## bare rutile SnO2(110), surface Sn atom (bonded to 5 O, and to O of the adsorbate; 1.5 Å below the adsorbate-free surface's top heavy atom; one of 2 alike) beside reacted hexafluoroacetylacetone (enol) (split into C5HF6O2 (on Sn) and H (on O)), coverage 0.78 per nm²
r²SCAN on r²SCAN+rVV10 geometries results
remark: other products may be lower
initial-state Bader charge of Sn (no core hole): 2.58 e
Bader charge of Sn with the core hole (hole charge included): 2.89 e

## tetragonal niobium trialuminide (NbAl₃) (space group I4/mmm, #139), Sn(Nb) center
r²SCAN results
q_Bader(Sn): -0.85 e
atomic magnetic moment of tin: 0 Bohr magnetons
relaxation volume: 12.8 Å³
shortest tin-aluminum distance: 2.79 Å

## IrAl (space group Pm-3m), Sn migration by the vacancy mechanism, on Al's site, paired with a vacancy of Al
r²SCAN results
Bader charge on Sn at the saddle point: 1.02 e
μ(Sn) at the transition state: 0 Bohr magnetons
defect relaxation volume in the saddle-point configuration: 8.7 Å³
minimum Sn-Ir distance at the transition state: 2.63 Å
minimum Sn-Al distance at the transition state: 2.88 Å

## Sn_Pd substitutional defect in amorphous Pd₈₀Si₂₀, averaged over the different sites
r²SCAN results
remark: a learned potential made the glass
QTAIM charge of Sn: 0.80 e
volume of the Bader basin of Sn: 15.7 Å³
local moment on the Sn atom: 0 Bohr magnetons
d_NN of Sn: 2.65 Å

## hydroxylated m-HfO₂(1̄11) with terminal and bridging OH coverages of 2.3 and 2.3 nm⁻², Sn atom (in C4H13N2OSn; bonded to 2 N and O, and to 2 O of the surface) of the adsorbed product of the step O-Sn(NMe2)3* + H2O → O-Sn(NMe2)2(OH)* + HNMe2 (earlier: Sn(NMe2)4 binds at O-H and loses NMe2 as HNMe2), adsorbed at a surface density of 0.76 × 10¹⁴ per cm²
r²SCAN on r²SCAN+rVV10 geometries results
remark: the product may have lower forms
initial-state Bader charge of Sn (no core hole): 2.28 e
Bader charge of Sn with the core hole (hole charge included): 2.52 e
Bader electrons gained by the adsorbate upon core-hole creation (overestimates the charge transfer): 0.32